Calculated properties

At the ωB97M-V/SMD//B3LYP-D4 with 12 explicit outer waters level, [Fe(C2H4NO2)(H2O)4]⁺(aq) = [Fe(C2H4NO2)(OH)(H2O)3](aq) + H⁺(aq) (ligand, in any protonation state: glycinate) (remark: this method missed its lab check; the method's mean absolute error on like measurements is 1.6 log units) shows a −log K_a at 25 °C of 5.4 and a Δ_rG° at 25 °C of 30.7 kJ mol⁻¹.

At the PBE0-D3(BJ) on r2SCAN+rVV10 geometries level, the reaction B-C + CH3OH → B-OCH3 + H-C of one molecule with one B-C bond in amorphous SiBCN containing 8 atomic percent hydrogen (modeled as Si28B24N54C8H10) (at one 1.6 Å bond picked as typical, with the attacked B bonded to 2 N and 1 C, and the leaving C to 2 B and 2 Si at angles of 92°, 118° and 121° to the bond) (remark: barely checked against measurements; the glass is a bond-switching model; other bonds change too; this glass's gap and easiest reactions may be those of defects; probably about 0.2 eV too low, to judge by coupled cluster on molecules; includes the molecule's move from another atom, where it may react more easily) shows a barrier to reaction from the molecule's energetically most favourable state beside the bond of 3.27 eV.

At the r2SCAN-D4/SMD//B3LYP-D4 level, the aqueous oxidation of the Ge-Ge bond of Ge(OGeH3)2(GeH3)-GeH3 (a cluster model of germanium under its native oxide) by HO2⁻ (3 further explicit waters, etchant at 1 mol/L, multistep oxidation) (remark: this method missed its lab check) shows a G(reactant complex) − G(separated reactants) at 25 °C of 16.9 kJ mol⁻¹, a ΔG_IM relative to the sum of the isolated reactants (adduct intermediate, T = 25 °C) of 10.0 kJ mol⁻¹, a ΔG(isolated reactants → TS2) at 25 °C (Ge-O forms while Ge-Ge and O-O break in TS2) of 26.7 kJ mol⁻¹ and a free energy of the product complex with respect to the isolated reactants at 25 °C of -362.9 kJ mol⁻¹.

According to PBEsol + Kubo-Greenwood, anti-site disordering in intermetallic Al3Y (space group P6_3/mmc) (long-range order parameter 0.00, where 1 is ordered and 0 random, atoms at rest, averaged over directions) (remark: not checked against measurements; the lattice partly rebuilt itself on relaxing; a cell changed shape, which a film might not allow) has a residual resistivity ρ_0 of 123 μΩ·cm.

According to DFT-HSE06, polar o-Hf0.5Zr0.5O2 co-doped with cation-site Y (6.25%) and anion-site Cl (3.12%) (stress-free, one quasi-random Hf15Zr15Y2O62Cl2 cell) (remark: not checked against measurements) has an a of 5.305 Å, a b of 5.101 Å and a unit-cell dimension along the c axis of 5.115 Å.

According to HSE06 ΔSCF on r2SCAN+rVV10 geometries, a C atom (bonded to 3 H and C) of intact adsorbed acetic acid on Al2O3(1-102) (α phase, clean surface) (coverage 0.82 per nm²) (remark: not checked against measurements; at best metastable, as a reacted form is lower) has a C 1s BE shift (reference: C attached to C and 3 H in AcOH vapor) of -1.11 eV.

At the DD-PBE0 on HSE06 geometries level, the Pb_Si defect in α-quartz SiO2 (charge -1, spin 1/2, about C1 symmetry, nucleus: O with 1 Si at 1.58 Å and 1 Pb at 2.13 Å, 2.13 Å from the atom with the most spin) shows an isotropic ¹⁷O HFCC of -129 MHz, a ¹⁷O dipolar hyperfine coupling T (A∥ = a_iso + 2T) of -31.0 MHz and a Voronoi spin population of the atom of 0.184 electrons.

At the harmonic transition-state theory on RPBE//rev-vdW-DF2 level, the reaction Ru(CH2CHCHCH2)(PhEt)* → Ru(PhEt)* + CH2CHCHCH2* on Ru(10-15) precovered with 5.9 NH per nm² (1.69 nm² cell, PhEt: ethylbenzene) (remark: the layer rearranges into a higher form than its reference, and a lower one may exist; the search may have missed a lower arrangement of the layer; may be too fast, as any rise to the separated fragments isn't counted; the reactant is unbound in this method, so this means little) shows a log10(k_1/s⁻¹), forward step, T = 200 °C of 8.7, a log10(k_1/s⁻¹), forward step, T = 300 °C of 9.5 and a log10(k_1/s⁻¹), forward step, T = 400 °C of 10.0.